Computed values

At the r2SCAN+rVV10 level, BaInP (space group Pnma) (at 600 K) shows a lattice thermal conductivity within one 100 nm grain (a) of 1.0 W/(m K), a lattice thermal conductivity within one 100 nm grain (b) of 1.5 W/(m K) and a lattice thermal conductivity within one 100 nm grain (c) of 1.1 W/(m K).
At the r2SCAN+U level, delafossite CoCuO2 (space group No. 166) (600 K) shows a lattice thermal conductivity within one 100 nm grain (a) of 28 W/(m K), a lattice thermal conductivity within one 100 nm grain (b) of 28 W/(m K) and a lattice thermal conductivity within one 100 nm grain (c) of 26 W/(m K).
At the r2SCAN+rVV10 level, monoclinic PdBa6Se5 (space group No. 12) (300 K) shows a lattice thermal conductivity within one 100 nm grain (a) of 3.2 W/(m K), a lattice thermal conductivity within one 100 nm grain (b) of 2.9 W/(m K) and a lattice thermal conductivity within one 100 nm grain (c) of 3.2 W/(m K).
At the r2SCAN meta-GGA level, InGaAl2O6 (space group C2/c) (at 300 K) shows a lattice thermal conductivity within one 100 nm grain (a) of 3.9 W/(m K), a lattice thermal conductivity within one 100 nm grain (b) of 2.9 W/(m K) and a lattice thermal conductivity within one 100 nm grain (c) of 5.3 W/(m K).
At the r2SCAN+rVV10 level, orthorhombic diphosphorus trisulfide (space group No. 31) (300 K) shows a lattice thermal conductivity within one 100 nm grain (a) of 6.2 W/(m K), a lattice thermal conductivity within one 100 nm grain (b) of 0.71 W/(m K) and a lattice thermal conductivity within one 100 nm grain (c) of 3.1 W/(m K).
At the r2SCAN+rVV10 level, tetragonal Ba2HI2F (space group No. 115) (300 K) shows a lattice thermal conductivity within one 100 nm grain (a) of 2.1 W/(m K), a lattice thermal conductivity within one 100 nm grain (b) of 2.1 W/(m K) and a lattice thermal conductivity within one 100 nm grain (c) of 1.3 W/(m K).
At the r2SCAN+U level, CeCr(BO3)2 (space group R-3) (at 600 K) shows a lattice thermal conductivity within one 100 nm grain (a) of 3.3 W/(m K), a lattice thermal conductivity within one 100 nm grain (b) of 3.3 W/(m K) and a lattice thermal conductivity within one 100 nm grain (c) of 1.9 W/(m K).
According to r2SCAN+rVV10, tetragonal In3CuSb2Te2 (space group No. 115) (600 K) has a lattice thermal conductivity within one 100 nm grain (a) of 2.0 W/(m K), a lattice thermal conductivity within one 100 nm grain (b) of 2.0 W/(m K) and a lattice thermal conductivity within one 100 nm grain (c) of 1.4 W/(m K).
At the r2SCAN+U level, CoCrO4 (space group Cmcm) (at 600 K) shows a lattice thermal conductivity within one 100 nm grain (a) of 4.2 W/(m K), a lattice thermal conductivity within one 100 nm grain (b) of 2.8 W/(m K) and a lattice thermal conductivity within one 100 nm grain (c) of 3.0 W/(m K).
At the r2SCAN meta-GGA level, HoScS3 (space group Pnma) (at 300 K) shows a lattice thermal conductivity within one 100 nm grain (a) of 1.6 W/(m K), a lattice thermal conductivity within one 100 nm grain (b) of 1.7 W/(m K) and a lattice thermal conductivity within one 100 nm grain (c) of 1.4 W/(m K).
At the r2SCAN meta-GGA level, triclinic copper(II) arsenate (space group No. 2) (300 K) shows a lattice thermal conductivity within one 100 nm grain (a) of 5.5 W/(m K), a lattice thermal conductivity within one 100 nm grain (b) of 2.9 W/(m K) and a lattice thermal conductivity within one 100 nm grain (c) of 5.0 W/(m K).
According to r2SCAN meta-GGA, trigonal Zn2SrN2 (space group No. 164) (600 K) has a lattice thermal conductivity within one 100 nm grain (a) of 3.2 W/(m K), a lattice thermal conductivity within one 100 nm grain (b) of 3.2 W/(m K) and a lattice thermal conductivity within one 100 nm grain (c) of 3.5 W/(m K).
According to r2SCAN meta-GGA, orthorhombic calcium thioaluminate (space group No. 66) (600 K) has a lattice thermal conductivity within one 100 nm grain (a) of 2.8 W/(m K), a lattice thermal conductivity within one 100 nm grain (b) of 1.0 W/(m K) and a lattice thermal conductivity within one 100 nm grain (c) of 0.88 W/(m K).
At the r2SCAN+U level, trigonal IrNiAgF6 (space group No. 163) (300 K) shows a lattice thermal conductivity within one 100 nm grain (a) of 2.2 W/(m K), a lattice thermal conductivity within one 100 nm grain (b) of 2.2 W/(m K) and a lattice thermal conductivity within one 100 nm grain (c) of 0.78 W/(m K).
At the r2SCAN+U level, trigonal RuPtCoO6 (space group No. 163) (600 K) (remark: metallic, and in good metals electrons carry most of the heat; the lattice part leaves out scattering by electrons, so may be too high) shows a lattice thermal conductivity within one 100 nm grain (a) of 3.9 W/(m K), a lattice thermal conductivity within one 100 nm grain (b) of 3.9 W/(m K) and a lattice thermal conductivity within one 100 nm grain (c) of 2.5 W/(m K).
At the r2SCAN meta-GGA level, monoclinic TiCr2Na2S6 (space group No. 12) (300 K) shows a lattice thermal conductivity within one 100 nm grain (a) of 3.4 W/(m K), a lattice thermal conductivity within one 100 nm grain (b) of 3.0 W/(m K) and a lattice thermal conductivity within one 100 nm grain (c) of 1.3 W/(m K).